According to DFT (r2SCAN), Mn4Rh2IrPt [I4/mmm, tetragonal] has a largest local moment of 3.73 μ_B, a saturation magnetisation μ_0M_s of 0.00 T, an unsigned degree of spin polarisation at E_F of 0.00 % and a lowest energy among non-FM spin configurations, referenced to FM of -48 meV per magnetic atom.
According to DFT (r2SCAN), Co3Rh2Pt [P6322, hexagonal] has a largest local moment of 2.18 μ_B, a saturation magnetisation μ_0M_s of 1.20 T, an unsigned degree of spin polarisation at E_F of 66 % and a lowest energy among non-FM spin configurations, referenced to FM of 107 meV per magnetic atom.
According to DFT (r2SCAN), AlMo2N5 [P-1, triclinic] has a largest local moment of 1.11 μ_B, a saturation magnetisation μ_0M_s of 0.00 T and an unsigned degree of spin polarisation at E_F of 0.00 %.
According to r2SCAN+U, Mn3O2(OH)2 [I213, cubic] has a largest local moment of 3.99 μ_B, a saturation magnetisation μ_0M_s of 0.00 T and a lowest energy among non-FM spin configurations, referenced to FM of -89 meV per magnetic atom.
When LaVO3 (Pnma) is measured, the ordered moment is 1.2 μB (for V). According to r2SCAN+U, lanthanum vanadium trioxide (LaVO3) [Pnma, orthorhombic] has a largest local moment of 1.47 μ_B, a saturation magnetisation μ_0M_s of 0.00 T and a lowest energy among non-FM spin configurations, referenced to FM of -25 meV per magnetic atom.
At the DFT (r2SCAN) level, ordered FeGa1.5Al2.5 [Pc, monoclinic] shows a largest local moment of 1.22 μ_B, a saturation magnetisation μ_0M_s of 0.00 T, an unsigned degree of spin polarisation at E_F of 0.00 % and a lowest energy among non-FM spin configurations, referenced to FM of -18 meV per magnetic atom.
According to DFT (r2SCAN), Sr7CoRh2 [Cmc21, orthorhombic] has a largest local moment of 2.06 μ_B, a saturation magnetisation μ_0M_s of 0.00 T, an unsigned degree of spin polarisation at E_F of 0.00 % and a lowest energy among non-FM spin configurations, referenced to FM of -12 meV per magnetic atom.
According to r2SCAN+U, AlTi2O4 [Fd-3m, cubic] has a largest local moment of 0.94 μ_B, a saturation magnetisation μ_0M_s of 0.00 T and a lowest energy among non-FM spin configurations, referenced to FM of -30 meV per magnetic atom.